Relaxed structures from a DFT study of the ligand transfer F* + BCl3 → Cl* + BFCl2, which hands Cl to the added Al atom (originally bonded to 5 F; already with 1 Cl in place of as many F) on α-AlF3(01-12) with one added AlF3 unit

They can include metastable forms and reference structures, such as a clean host or a free molecule. Learned potentials proposed many of the starting structures, and made any amorphous part.

A slab (Al49BCl4F146), relaxed in r2SCAN+rVV10 with the first 56 atoms held:
200
Lattice="13.872 0 0 0.5614 13.8607 0 0 0 30" pbc="T T F"
F 6.68 0.451 6
F 13.616 0.451 6.001
F 3.353 3.916 6
F 10.285 3.914 6.001
F 6.958 7.379 6.001
F 13.898 7.383 6
F 3.633 10.847 6
F 10.57 10.849 6
F 1.965 0.369 7.363
F 8.901 0.369 7.363
F 3.991 1.794 7.396
F 10.927 1.794 7.397
F 5.574 3.834 7.363
F 12.509 3.834 7.362
F 0.663 5.26 7.395
F 7.6 5.259 7.396
F 2.246 7.3 7.363
F 9.181 7.299 7.362
F 4.272 8.725 7.396
F 11.207 8.725 7.395
F 5.854 10.765 7.363
F 12.791 10.765 7.363
F 0.944 12.19 7.396
F 7.88 12.19 7.396
Al 0.153 0.141 7.579
Al 7.089 0.141 7.579
Al 3.762 3.606 7.579
Al 10.697 3.606 7.58
Al 0.434 7.072 7.579
Al 7.37 7.071 7.579
Al 4.042 10.536 7.579
Al 10.978 10.537 7.579
Al 3.605 0.18 7.966
Al 10.541 0.18 7.967
Al 0.277 3.646 7.966
Al 7.214 3.645 7.967
Al 3.886 7.111 7.966
Al 10.822 7.111 7.965
Al 0.559 10.576 7.966
Al 7.494 10.576 7.966
F 6.93 1.913 8.076
F 13.866 1.913 8.076
F 2.002 3.298 8.083
F 8.938 3.297 8.086
F 3.603 5.378 8.076
F 10.539 5.378 8.075
F 5.611 6.763 8.085
F 12.546 6.763 8.082
F 7.211 8.843 8.075
F 14.147 8.843 8.077
F 2.283 10.227 8.084
F 9.219 10.228 8.083
F 3.883 12.308 8.076
F 10.819 12.308 8.077
F 5.891 13.693 8.084
F 12.827 13.693 8.084
F 11.035 3.354 9.426
F 0.813 6.848 9.406
F 7.74 6.798 9.423
F 4.416 10.25 9.419
F 11.353 10.27 9.428
F 4.088 3.351 9.457
F 8.025 13.75 9.462
F 1.083 13.783 9.456
F 3.31 0.624 9.603
F 10.254 0.601 9.624
F 6.955 4.046 9.63
F 13.884 4.017 9.61
F 3.561 7.531 9.612
F 10.496 7.541 9.611
F 14.123 10.95 9.626
F 7.169 11.003 9.608
F 4.568 12.383 10.831
F 5.488 0.591 10.909
F 12.41 0.615 10.93
F 4.261 5.469 10.877
F 11.196 5.495 10.893
F 5.72 7.519 10.871
F 12.652 7.595 10.884
F 7.867 8.934 10.869
F 2.41 10.973 10.905
F 9.339 10.988 10.883
F 11.514 12.407 10.885
F 7.65 1.999 10.975
F 9.071 4.089 10.981
F 0.949 8.937 10.969
F 0.685 2.026 11.091
F 2.118 4.061 11.081
Al 0.529 7.216 11.129
Al 7.465 7.193 11.138
Al 4.16 10.655 11.135
Al 11.099 10.679 11.143
Al 0.284 0.256 11.218
Al 7.232 0.264 11.225
Al 3.901 3.726 11.214
Al 10.807 3.741 11.158
Al 3.761 0.26 11.303
Al 0.366 3.779 11.349
Al 4.003 7.189 11.343
Al 10.94 7.227 11.343
Al 7.622 10.662 11.318
Al 10.696 0.281 11.368
Al 7.355 3.731 11.394
F 13.935 5.546 11.428
Al 0.692 10.666 11.382
F 12.504 3.372 11.506
F 3.504 2.01 11.637
F 10.405 2.042 11.632
F 5.629 3.36 11.561
F 7.076 5.504 11.621
F 2.244 6.862 11.597
F 9.184 6.894 11.611
F 3.765 8.958 11.612
F 10.676 8.989 11.617
F 5.876 10.332 11.61
F 12.805 10.335 11.638
F 7.384 12.404 11.637
F 14.303 12.4 11.579
F 2.583 13.766 11.572
F 9.517 13.772 11.621
F 3.837 4.203 12.941
F 10.687 4.216 12.937
F 14.088 7.491 12.928
F 7.138 7.663 12.885
F 3.893 11.117 12.89
F 10.778 11.157 12.887
F 13.885 0.493 12.967
F 6.97 0.641 12.997
F 4.757 13.745 12.981
F 7.692 3.52 13.132
F 0.363 3.94 13.11
F 4.393 6.929 13.059
F 11.321 6.972 13.063
F 7.981 10.32 13.052
F 1.087 10.422 13.115
F 11.653 13.851 13.083
F 2.182 0.663 14.222
F 4.312 2.058 14.292
F 9.091 0.591 14.417
F 11.243 2.171 14.351
F 2.33 7.496 14.351
F 9.273 7.61 14.354
F 4.512 9.049 14.38
F 11.464 9.105 14.406
F 12.953 11.049 14.44
F 8.096 12.43 14.393
F 2.211 3.445 14.474
F 7.852 5.607 14.503
Al 7.54 7.323 14.531
Al 11.214 10.844 14.531
Al 10.916 3.879 14.625
Al 0.603 7.323 14.607
Al 4.23 10.778 14.552
F 5.998 10.984 14.615
F 1.296 12.509 14.586
Al 7.356 0.346 14.744
Al 0.442 0.4 14.723
Al 3.896 0.354 14.704
F 13.915 2.135 14.667
Al 3.969 3.793 14.7
F 5.715 4.084 14.658
Al 7.793 10.725 14.812
Al 10.856 0.421 14.906
Al 0.523 3.806 14.899
Al 4.096 7.282 14.879
Al 11.019 7.365 14.882
Al 7.478 3.836 15.005
F 0.859 5.596 15.024
Al 0.831 10.793 14.976
F 5.611 0.043 15.068
F 12.619 0.062 15.14
F 7.17 2.058 15.145
F 9.296 3.516 15.118
F 12.614 4.13 15.144
F 3.738 5.517 15.104
F 10.686 5.576 15.085
F 5.91 7.026 15.107
F 12.808 7.053 15.111
F 0.512 8.973 15.149
F 9.56 10.478 15.085
F 4.078 12.466 15.072
F 7.446 8.985 15.18
F 2.633 10.442 15.166
F 11.068 12.461 15.18
F 1.062 0.826 16.398
F 3.48 0.852 16.362
F 3.574 3.268 16.408
F 3.768 7.758 16.44
F 10.599 0.941 16.468
F 10.689 7.789 16.458
F 1.033 3.372 16.572
F 7.351 4.242 16.612
F 0.493 11.104 16.572
F 7.647 11.096 16.569
Al 2.291 2.073 17.007
Cl 8.353 13.702 17.025
B 7.443 12.108 17.679
Cl 5.675 12.351 17.838
Cl 2.347 2.005 19.07
Cl 8.322 11.531 19.104

A slab (Al49BCl4F146), relaxed in r2SCAN+rVV10 with the first 56 atoms held:
200
Lattice="13.872 0 0 0.5614 13.8607 0 0 0 30" pbc="T T F"
F 6.68 0.451 6
F 13.616 0.451 6.001
F 3.353 3.916 6
F 10.285 3.914 6.001
F 6.958 7.379 6.001
F 13.898 7.383 6
F 3.633 10.847 6
F 10.57 10.849 6
F 1.965 0.369 7.363
F 8.901 0.369 7.363
F 3.991 1.794 7.396
F 10.927 1.794 7.397
F 5.574 3.834 7.363
F 12.509 3.834 7.362
F 0.663 5.26 7.395
F 7.6 5.259 7.396
F 2.246 7.3 7.363
F 9.181 7.299 7.362
F 4.272 8.725 7.396
F 11.207 8.725 7.395
F 5.854 10.765 7.363
F 12.791 10.765 7.363
F 0.944 12.19 7.396
F 7.88 12.19 7.396
Al 0.153 0.141 7.579
Al 7.089 0.141 7.579
Al 3.762 3.606 7.579
Al 10.697 3.606 7.58
Al 0.434 7.072 7.579
Al 7.37 7.071 7.579
Al 4.042 10.536 7.579
Al 10.978 10.537 7.579
Al 3.605 0.18 7.966
Al 10.541 0.18 7.967
Al 0.277 3.646 7.966
Al 7.214 3.645 7.967
Al 3.886 7.111 7.966
Al 10.822 7.111 7.965
Al 0.559 10.576 7.966
Al 7.494 10.576 7.966
F 6.93 1.913 8.076
F 13.866 1.913 8.076
F 2.002 3.298 8.083
F 8.938 3.297 8.086
F 3.603 5.378 8.076
F 10.539 5.378 8.075
F 5.611 6.763 8.085
F 12.546 6.763 8.082
F 7.211 8.843 8.075
F 14.147 8.843 8.077
F 2.283 10.227 8.084
F 9.219 10.228 8.083
F 3.883 12.308 8.076
F 10.819 12.308 8.077
F 5.891 13.693 8.084
F 12.827 13.693 8.084
F 11.032 3.355 9.428
F 0.81 6.848 9.404
F 7.744 6.799 9.424
F 11.356 10.275 9.426
F 8.045 13.73 9.423
F 4.09 3.343 9.451
F 4.4 10.269 9.457
F 1.078 13.787 9.461
F 3.294 0.606 9.604
F 10.249 0.604 9.624
F 13.882 4.01 9.611
F 6.956 4.063 9.626
F 3.562 7.528 9.612
F 10.493 7.539 9.611
F 7.172 11.008 9.608
F 14.14 10.95 9.63
F 5.48 0.582 10.845
F 12.403 0.621 10.937
F 7.652 2.005 10.913
F 4.263 5.458 10.865
F 11.193 5.496 10.898
F 5.724 7.511 10.862
F 12.647 7.594 10.884
F 7.881 8.939 10.878
F 9.345 11.005 10.863
F 4.567 12.375 10.88
F 11.503 12.417 10.896
F 9.071 4.091 10.992
F 0.946 8.936 10.971
F 2.415 10.973 10.971
Al 7.224 0.27 11.14
F 0.681 2.024 11.104
F 2.118 4.055 11.079
Al 0.529 7.216 11.128
Al 7.465 7.196 11.139
Al 11.097 10.682 11.143
Al 0.28 0.254 11.226
Al 3.902 3.72 11.206
Al 10.809 3.745 11.16
Al 4.166 10.647 11.218
Al 3.756 0.251 11.305
Al 4.005 7.18 11.34
Al 10.937 7.231 11.344
Al 7.633 10.671 11.317
Al 10.691 0.289 11.368
Al 7.354 3.733 11.386
Al 0.366 3.778 11.35
F 13.932 5.543 11.421
Al 0.691 10.666 11.392
F 12.503 3.371 11.508
F 3.51 2.003 11.627
F 10.399 2.048 11.636
F 5.633 3.347 11.55
F 7.079 5.5 11.632
F 2.243 6.851 11.588
F 9.182 6.892 11.613
F 3.773 8.937 11.628
F 10.668 8.993 11.614
F 5.905 10.325 11.623
F 12.797 10.338 11.63
F 7.394 12.428 11.626
F 14.291 12.403 11.578
F 2.578 13.769 11.588
F 9.498 13.797 11.617
F 6.904 0.712 12.892
F 3.845 4.183 12.933
F 10.692 4.211 12.944
F 14.074 7.484 12.92
F 7.137 7.667 12.881
F 10.772 11.156 12.893
F 13.868 0.487 12.977
F 4.412 6.889 13.044
F 8.076 10.397 13.044
F 3.938 11.062 12.985
F 4.788 13.772 12.982
F 11.07 0.009 13.09
F 7.68 3.473 13.131
F 0.361 3.946 13.111
F 11.301 6.974 13.067
F 1.032 10.421 13.126
F 2.177 0.657 14.226
F 4.314 2.051 14.292
F 2.326 7.478 14.289
F 9.051 0.623 14.387
F 11.229 2.172 14.396
F 9.258 7.595 14.394
F 4.53 8.998 14.36
F 11.42 9.105 14.404
F 6.068 11.051 14.394
Al 7.317 0.428 14.545
F 2.21 3.432 14.467
F 7.832 5.599 14.467
Al 7.52 7.324 14.531
Al 11.192 10.843 14.543
F 12.928 11.037 14.495
Al 10.916 3.889 14.634
Al 0.608 7.317 14.597
F 1.262 12.514 14.61
F 8.143 12.525 14.552
Al 3.894 0.349 14.707
Al 0.433 0.4 14.733
F 13.911 2.137 14.668
Al 3.965 3.784 14.694
F 5.721 4.048 14.661
Al 4.307 10.737 14.73
Al 7.778 10.749 14.8
Al 10.839 0.422 14.912
Al 0.526 3.807 14.899
Al 4.086 7.275 14.855
Al 11.016 7.365 14.892
Al 7.48 3.851 15.009
F 0.862 5.592 15.03
Al 0.837 10.779 14.989
F 5.661 0.092 15.079
F 9.288 3.527 15.111
F 12.614 4.133 15.145
F 3.743 5.499 15.075
F 10.681 5.577 15.099
F 5.905 7.01 15.13
F 12.805 7.046 15.091
F 7.423 9.002 15.129
F 2.609 10.433 15.114
F 9.535 10.51 15.137
F 4.12 12.497 15.079
F 12.597 0.09 15.171
F 7.201 2.033 15.215
F 0.511 8.954 15.158
F 11.038 12.477 15.158
F 1.062 0.832 16.404
F 3.488 0.859 16.365
F 3.575 3.27 16.404
F 3.671 7.671 16.418
F 10.465 0.891 16.467
F 10.717 7.789 16.474
F 7.485 11.104 16.541
F 1.036 3.373 16.572
F 7.35 4.268 16.611
F 0.511 11.071 16.592
Al 2.294 2.075 17.009
Cl 4.883 10.326 16.998
B 6.487 11.183 17.692
Cl 6.214 12.917 18.023
Cl 7.112 10.175 19.008
Cl 2.357 2.015 19.072

A slab (Al49BCl4F146), relaxed in r2SCAN+rVV10 with the first 56 atoms held:
200
Lattice="13.872 0 0 0.5614 13.8607 0 0 0 30" pbc="T T F"
F 6.68 0.451 6
F 13.616 0.451 6.001
F 3.353 3.916 6
F 10.285 3.914 6.001
F 6.958 7.379 6.001
F 13.898 7.383 6
F 3.633 10.847 6
F 10.57 10.849 6
F 1.965 0.369 7.363
F 8.901 0.369 7.363
F 3.991 1.794 7.396
F 10.927 1.794 7.397
F 5.574 3.834 7.363
F 12.509 3.834 7.362
F 0.663 5.26 7.395
F 7.6 5.259 7.396
F 2.246 7.3 7.363
F 9.181 7.299 7.362
F 4.272 8.725 7.396
F 11.207 8.725 7.395
F 5.854 10.765 7.363
F 12.791 10.765 7.363
F 0.944 12.19 7.396
F 7.88 12.19 7.396
Al 0.153 0.141 7.579
Al 7.089 0.141 7.579
Al 3.762 3.606 7.579
Al 10.697 3.606 7.58
Al 0.434 7.072 7.579
Al 7.37 7.071 7.579
Al 4.042 10.536 7.579
Al 10.978 10.537 7.579
Al 3.605 0.18 7.966
Al 10.541 0.18 7.967
Al 0.277 3.646 7.966
Al 7.214 3.645 7.967
Al 3.886 7.111 7.966
Al 10.822 7.111 7.965
Al 0.559 10.576 7.966
Al 7.494 10.576 7.966
F 6.93 1.913 8.076
F 13.866 1.913 8.076
F 2.002 3.298 8.083
F 8.938 3.297 8.086
F 3.603 5.378 8.076
F 10.539 5.378 8.075
F 5.611 6.763 8.085
F 12.546 6.763 8.082
F 7.211 8.843 8.075
F 14.147 8.843 8.077
F 2.283 10.227 8.084
F 9.219 10.228 8.083
F 3.883 12.308 8.076
F 10.819 12.308 8.077
F 5.891 13.693 8.084
F 12.827 13.693 8.084
F 11.037 3.356 9.425
F 0.812 6.848 9.407
F 7.74 6.798 9.423
F 4.417 10.248 9.417
F 11.353 10.272 9.429
F 4.087 3.35 9.459
F 8.026 13.75 9.46
F 1.085 13.782 9.456
F 3.312 0.623 9.605
F 10.255 0.601 9.623
F 6.954 4.049 9.629
F 13.887 4.017 9.611
F 3.561 7.53 9.613
F 10.495 7.542 9.611
F 14.118 10.949 9.625
F 7.164 11.007 9.605
F 4.568 12.382 10.827
F 5.487 0.589 10.91
F 12.413 0.616 10.929
F 4.26 5.467 10.88
F 11.196 5.499 10.893
F 5.718 7.519 10.873
F 12.651 7.595 10.887
F 7.862 8.935 10.861
F 2.405 10.968 10.894
F 9.338 10.992 10.877
F 11.512 12.408 10.888
F 7.652 2.001 10.97
F 9.071 4.092 10.976
F 0.946 8.936 10.969
F 0.687 2.025 11.092
F 2.12 4.058 11.086
Al 0.528 7.215 11.13
Al 7.465 7.195 11.138
Al 4.156 10.654 11.128
Al 11.095 10.682 11.147
Al 0.286 0.255 11.218
Al 7.233 0.266 11.223
Al 3.903 3.723 11.216
Al 10.808 3.744 11.157
Al 3.764 0.256 11.307
Al 4.002 7.187 11.344
Al 10.938 7.231 11.345
Al 7.622 10.664 11.311
Al 10.697 0.283 11.366
Al 7.357 3.733 11.391
Al 0.367 3.777 11.351
F 13.936 5.544 11.431
Al 0.688 10.666 11.379
F 12.505 3.374 11.506
F 3.508 2.006 11.643
F 10.405 2.045 11.629
F 5.632 3.359 11.559
F 7.076 5.506 11.621
F 2.244 6.863 11.597
F 9.182 6.897 11.613
F 3.766 8.958 11.613
F 10.672 8.992 11.617
F 5.873 10.336 11.611
F 12.802 10.336 11.639
F 7.385 12.406 11.635
F 14.304 12.4 11.578
F 2.586 13.764 11.574
F 9.517 13.775 11.622
F 3.844 4.195 12.944
F 10.686 4.225 12.931
F 14.089 7.488 12.929
F 7.139 7.668 12.885
F 3.864 11.127 12.877
F 10.775 11.153 12.897
F 0.025 0.491 12.968
F 6.962 0.652 12.991
F 8.004 10.315 13.034
F 4.762 13.731 12.989
F 7.696 3.524 13.129
F 0.364 3.934 13.113
F 4.391 6.925 13.061
F 11.315 6.987 13.068
F 1.074 10.423 13.114
F 11.665 13.848 13.075
F 2.196 0.639 14.236
F 4.319 2.045 14.3
F 11.261 2.178 14.311
F 9.104 0.615 14.383
F 2.329 7.488 14.355
F 9.268 7.618 14.371
F 4.506 9.043 14.38
F 11.44 9.115 14.441
F 8.114 12.444 14.35
F 2.217 3.439 14.474
F 7.849 5.614 14.501
Al 7.537 7.333 14.535
Al 4.223 10.769 14.524
F 5.993 10.98 14.504
F 12.941 11.049 14.462
Al 10.923 3.878 14.617
Al 0.601 7.318 14.607
Al 11.197 10.857 14.551
F 1.295 12.502 14.59
Al 3.913 0.339 14.716
Al 0.448 0.393 14.726
Al 7.374 0.35 14.73
F 13.927 2.128 14.671
Al 3.975 3.783 14.702
F 5.719 4.08 14.658
Al 7.78 10.743 14.778
Al 10.864 0.438 14.89
Al 0.528 3.8 14.903
Al 4.094 7.274 14.882
Al 11.014 7.365 14.894
Al 7.485 3.839 15
F 0.857 5.591 15.027
Al 0.825 10.787 14.977
F 5.628 0.026 15.086
F 12.624 0.062 15.136
F 7.173 2.059 15.138
F 9.303 3.513 15.11
F 12.619 4.124 15.148
F 3.742 5.508 15.108
F 10.69 5.573 15.076
F 5.909 7.03 15.111
F 12.806 7.054 15.111
F 0.511 8.969 15.146
F 2.631 10.439 15.15
F 9.534 10.505 15.103
F 4.116 12.441 15.114
F 7.434 9.005 15.173
F 11.061 12.484 15.18
F 1.072 0.817 16.402
F 3.497 0.83 16.379
F 10.62 1.006 16.438
F 3.582 3.251 16.408
F 3.769 7.749 16.444
F 10.688 7.76 16.478
F 7.461 11.223 16.485
F 1.044 3.363 16.574
F 7.357 4.243 16.608
F 0.51 11.09 16.579
Al 2.301 2.06 17.013
Cl 8.417 13.763 16.999
B 7.925 12.005 17.703
Cl 9.392 11.217 18.332
Cl 6.51 12.164 18.765
Cl 2.351 2.004 19.076

A slab (Al49Cl2F145), relaxed in r2SCAN+rVV10 with the first 56 atoms held:
196
Lattice="13.872 0 0 0.5614 13.8607 0 0 0 30" pbc="T T F"
F 6.68 0.451 6
F 13.616 0.451 6.001
F 3.353 3.916 6
F 10.285 3.914 6.001
F 6.958 7.379 6.001
F 13.898 7.383 6
F 3.633 10.847 6
F 10.57 10.849 6
F 1.965 0.369 7.363
F 8.901 0.369 7.363
F 3.991 1.794 7.396
F 10.927 1.794 7.397
F 5.574 3.834 7.363
F 12.509 3.834 7.362
F 0.663 5.26 7.395
F 7.6 5.259 7.396
F 2.246 7.3 7.363
F 9.181 7.299 7.362
F 4.272 8.725 7.396
F 11.207 8.725 7.395
F 5.854 10.765 7.363
F 12.791 10.765 7.363
F 0.944 12.19 7.396
F 7.88 12.19 7.396
Al 0.153 0.141 7.579
Al 7.089 0.141 7.579
Al 3.762 3.606 7.579
Al 10.697 3.606 7.58
Al 0.434 7.072 7.579
Al 7.37 7.071 7.579
Al 4.042 10.536 7.579
Al 10.978 10.537 7.579
Al 3.605 0.18 7.966
Al 10.541 0.18 7.967
Al 0.277 3.646 7.966
Al 7.214 3.645 7.967
Al 3.886 7.111 7.966
Al 10.822 7.111 7.965
Al 0.559 10.576 7.966
Al 7.494 10.576 7.966
F 6.93 1.913 8.076
F 13.866 1.913 8.076
F 2.002 3.298 8.083
F 8.938 3.297 8.086
F 3.603 5.378 8.076
F 10.539 5.378 8.075
F 5.611 6.763 8.085
F 12.546 6.763 8.082
F 7.211 8.843 8.075
F 14.147 8.843 8.077
F 2.283 10.227 8.084
F 9.219 10.228 8.083
F 3.883 12.308 8.076
F 10.819 12.308 8.077
F 5.891 13.693 8.084
F 12.827 13.693 8.084
F 11.037 3.35 9.423
F 0.808 6.828 9.412
F 7.744 6.805 9.427
F 4.416 10.257 9.421
F 11.35 10.271 9.426
F 8.038 13.734 9.422
F 4.096 3.346 9.452
F 1.08 13.77 9.463
F 3.293 0.616 9.606
F 10.249 0.606 9.62
F 13.896 4.038 9.612
F 6.957 4.065 9.625
F 3.563 7.535 9.611
F 10.502 7.534 9.613
F 7.18 10.992 9.618
F 14.121 10.965 9.624
F 4.565 12.391 10.842
F 5.474 0.591 10.854
F 12.408 0.603 10.942
F 7.654 2.007 10.905
F 4.27 5.471 10.867
F 11.205 5.487 10.894
F 5.727 7.522 10.867
F 12.659 7.568 10.889
F 0.943 8.929 10.939
F 7.871 8.941 10.901
F 2.404 10.971 10.895
F 9.338 10.995 10.889
F 11.497 12.409 10.881
F 0.694 2.015 11.043
F 9.082 4.091 10.983
Al 7.221 0.273 11.141
F 2.13 4.051 11.081
Al 0.537 7.204 11.135
Al 7.473 7.198 11.145
Al 4.156 10.66 11.139
Al 11.092 10.675 11.145
Al 0.286 0.253 11.224
Al 3.914 3.727 11.203
Al 10.819 3.738 11.156
Al 3.758 0.261 11.312
Al 4.012 7.195 11.339
Al 10.945 7.22 11.347
Al 10.686 0.28 11.357
Al 7.366 3.735 11.382
Al 0.38 3.759 11.351
Al 0.689 10.657 11.374
Al 7.625 10.672 11.358
F 12.516 3.361 11.492
F 13.966 5.526 11.494
F 3.516 2.011 11.64
F 10.405 2.042 11.628
F 5.643 3.351 11.554
F 7.084 5.499 11.626
F 2.255 6.863 11.595
F 9.191 6.885 11.611
F 3.768 8.963 11.612
F 10.683 8.981 11.614
F 5.871 10.348 11.62
F 12.803 10.337 11.623
F 7.378 12.437 11.618
F 14.314 12.399 11.611
F 2.586 13.771 11.6
F 9.491 13.796 11.61
F 6.891 0.732 12.887
F 3.857 4.206 12.926
F 10.718 4.197 12.941
F 14.1 7.514 12.924
F 7.15 7.648 12.886
F 3.85 11.142 12.883
F 10.789 11.144 12.885
F 0.037 0.56 12.975
F 4.762 13.763 13.011
F 7.717 3.482 13.121
F 0.385 3.798 13.122
F 4.41 6.943 13.05
F 11.326 6.957 13.065
F 1.064 10.359 13.1
F 8.001 10.403 13.085
F 11.613 13.851 13.069
F 2.185 0.632 14.347
F 4.343 2.056 14.287
F 2.345 7.494 14.339
F 9.06 0.633 14.39
F 11.267 2.15 14.371
F 9.289 7.587 14.383
F 4.521 9.058 14.391
F 11.454 9.083 14.409
F 5.988 11.024 14.448
F 8.143 12.533 14.432
Al 7.324 0.409 14.531
F 2.266 3.423 14.487
F 7.864 5.604 14.497
Al 7.549 7.335 14.539
Al 4.25 10.795 14.531
Al 11.185 10.823 14.538
F 12.933 11.014 14.471
F 1.266 12.458 14.454
Al 10.956 3.864 14.629
F 5.763 4.074 14.615
Al 0.622 7.31 14.598
Al 0.419 0.326 14.735
Al 4.017 3.809 14.675
Al 3.922 0.366 14.756
F 0.111 2.076 14.831
Al 10.831 0.399 14.891
Al 0.581 3.766 14.926
Al 4.114 7.296 14.875
Al 11.035 7.35 14.891
Al 0.834 10.763 14.949
Al 7.761 10.779 14.928
Al 7.514 3.843 14.998
F 0.883 5.567 14.971
F 12.575 0.009 15.075
F 5.677 0.076 15.124
F 9.322 3.51 15.106
F 12.662 4.093 15.15
F 3.768 5.527 15.068
F 10.729 5.551 15.092
F 5.917 7.011 15.106
F 12.833 7.033 15.101
F 7.429 8.982 15.147
F 2.647 10.462 15.134
F 9.555 10.478 15.105
F 4.139 12.477 15.147
F 11.033 12.461 15.148
F 7.203 2.028 15.184
F 0.532 8.953 15.171
F 3.593 0.95 16.412
F 3.716 3.358 16.403
F 3.76 7.742 16.439
F 10.516 0.895 16.45
F 10.738 7.749 16.479
F 0.55 11.131 16.543
F 7.475 11.203 16.51
F 1.171 3.422 16.613
F 7.364 4.222 16.607
Cl 0.921 0.481 16.992
Al 2.491 2.223 17.157
Cl 2.782 2.414 19.195

A slab (Al49BCl4F146), relaxed in r2SCAN+rVV10 with the first 56 atoms held:
200
Lattice="13.872 0 0 0.5614 13.8607 0 0 0 27.5" pbc="T T F"
F 6.68 0.451 6
F 13.616 0.451 6.001
F 3.353 3.916 6
F 10.285 3.914 6.001
F 6.958 7.379 6.001
F 13.898 7.383 6
F 3.633 10.847 6
F 10.57 10.849 6
F 1.965 0.369 7.363
F 8.901 0.369 7.363
F 3.991 1.794 7.396
F 10.927 1.794 7.397
F 5.574 3.834 7.363
F 12.509 3.834 7.362
F 0.663 5.26 7.395
F 7.6 5.259 7.396
F 2.246 7.3 7.363
F 9.181 7.299 7.362
F 4.272 8.725 7.396
F 11.207 8.725 7.395
F 5.854 10.765 7.363
F 12.791 10.765 7.363
F 0.944 12.19 7.396
F 7.88 12.19 7.396
Al 0.153 0.141 7.579
Al 7.089 0.141 7.579
Al 3.762 3.606 7.579
Al 10.697 3.606 7.58
Al 0.434 7.072 7.579
Al 7.37 7.071 7.579
Al 4.042 10.536 7.579
Al 10.978 10.537 7.579
Al 3.605 0.18 7.966
Al 10.541 0.18 7.967
Al 0.277 3.646 7.966
Al 7.214 3.645 7.967
Al 3.886 7.111 7.966
Al 10.822 7.111 7.965
Al 0.559 10.576 7.966
Al 7.494 10.576 7.966
F 6.93 1.913 8.076
F 13.866 1.913 8.076
F 2.002 3.298 8.083
F 8.938 3.297 8.086
F 3.603 5.378 8.076
F 10.539 5.378 8.075
F 5.611 6.763 8.085
F 12.546 6.763 8.082
F 7.211 8.843 8.075
F 14.147 8.843 8.077
F 2.283 10.227 8.084
F 9.219 10.228 8.083
F 3.883 12.308 8.076
F 10.819 12.308 8.077
F 5.891 13.693 8.084
F 12.827 13.693 8.084
F 11.035 3.354 9.426
F 0.813 6.848 9.406
F 7.74 6.798 9.423
F 4.416 10.25 9.419
F 11.354 10.27 9.427
F 4.088 3.352 9.458
F 8.025 13.75 9.462
F 1.083 13.783 9.456
F 3.31 0.624 9.603
F 10.254 0.601 9.624
F 6.955 4.046 9.63
F 13.884 4.017 9.61
F 3.56 7.531 9.612
F 10.496 7.541 9.611
F 14.123 10.95 9.626
F 7.169 11.003 9.608
F 4.568 12.383 10.831
F 5.487 0.591 10.909
F 12.409 0.615 10.931
F 4.261 5.469 10.877
F 11.195 5.495 10.893
F 5.72 7.519 10.871
F 12.652 7.595 10.885
F 7.867 8.934 10.868
F 2.41 10.973 10.905
F 9.339 10.988 10.883
F 11.514 12.407 10.885
F 7.65 1.999 10.976
F 9.071 4.089 10.981
F 0.949 8.937 10.969
F 0.684 2.026 11.092
F 2.117 4.061 11.081
Al 0.53 7.216 11.129
Al 7.466 7.193 11.138
Al 4.16 10.655 11.135
Al 11.099 10.68 11.143
Al 0.283 0.256 11.218
Al 7.232 0.264 11.225
Al 3.901 3.727 11.214
Al 10.807 3.741 11.158
Al 3.761 0.26 11.303
Al 0.366 3.779 11.349
Al 4.003 7.189 11.343
Al 10.94 7.227 11.342
Al 7.622 10.662 11.318
Al 10.695 0.281 11.368
Al 7.355 3.731 11.394
F 13.934 5.546 11.428
Al 0.692 10.666 11.382
F 12.504 3.372 11.506
F 3.504 2.01 11.637
F 10.404 2.042 11.632
F 5.629 3.36 11.561
F 7.076 5.504 11.621
F 2.244 6.862 11.597
F 9.184 6.894 11.611
F 3.765 8.958 11.612
F 10.677 8.989 11.617
F 5.877 10.332 11.609
F 12.805 10.335 11.638
F 7.384 12.404 11.637
F 14.303 12.4 11.579
F 2.583 13.766 11.572
F 9.516 13.772 11.621
F 3.836 4.204 12.942
F 10.686 4.216 12.937
F 14.09 7.491 12.928
F 7.139 7.663 12.884
F 3.894 11.117 12.89
F 10.779 11.157 12.886
F 13.884 0.493 12.967
F 6.97 0.64 12.997
F 4.756 13.746 12.98
F 7.692 3.52 13.132
F 0.362 3.94 13.11
F 4.393 6.929 13.06
F 11.322 6.972 13.062
F 7.981 10.32 13.052
F 1.087 10.422 13.115
F 11.651 13.852 13.083
F 2.18 0.664 14.221
F 4.31 2.059 14.292
F 9.089 0.59 14.419
F 11.242 2.171 14.353
F 2.331 7.496 14.355
F 9.274 7.61 14.353
F 4.514 9.049 14.377
F 11.466 9.105 14.404
F 12.953 11.05 14.44
F 8.096 12.429 14.395
F 2.21 3.445 14.474
F 7.853 5.607 14.503
Al 7.542 7.322 14.53
Al 11.215 10.844 14.53
Al 10.915 3.88 14.626
Al 0.604 7.323 14.607
Al 4.231 10.778 14.552
F 5.999 10.984 14.618
F 1.296 12.51 14.587
Al 7.354 0.345 14.745
Al 0.441 0.4 14.723
Al 3.895 0.355 14.703
F 13.914 2.135 14.667
Al 3.968 3.793 14.701
F 5.715 4.084 14.657
Al 7.794 10.723 14.811
Al 10.855 0.421 14.907
Al 0.522 3.806 14.899
Al 4.098 7.284 14.88
Al 11.02 7.365 14.881
Al 7.477 3.836 15.005
F 0.859 5.595 15.024
Al 0.832 10.793 14.977
F 5.609 0.042 15.067
F 12.618 0.063 15.14
F 7.169 2.057 15.146
F 9.295 3.517 15.119
F 12.613 4.13 15.144
F 3.739 5.518 15.106
F 10.686 5.577 15.085
F 5.911 7.025 15.105
F 12.809 7.053 15.111
F 0.512 8.973 15.149
F 9.562 10.476 15.082
F 4.076 12.467 15.069
F 7.446 8.984 15.179
F 2.634 10.441 15.165
F 11.068 12.461 15.18
F 1.06 0.826 16.398
F 3.479 0.852 16.362
F 3.573 3.268 16.408
F 3.776 7.763 16.442
F 10.596 0.94 16.47
F 10.692 7.793 16.457
F 1.032 3.372 16.572
F 7.347 4.242 16.612
F 0.494 11.102 16.573
F 7.656 11.09 16.57
Al 2.29 2.073 17.007
Cl 8.341 13.702 17.029
B 7.437 12.1 17.678
Cl 5.665 12.326 17.826
Cl 2.346 2.006 19.07
Cl 8.311 11.532 19.11
